Compound; Space group; System; Theory; Electron affinity [eV]
wurtzite AlP; P63mc; (10-10) face, 10.1 Å thick film; GGA-PBEsol; 3.89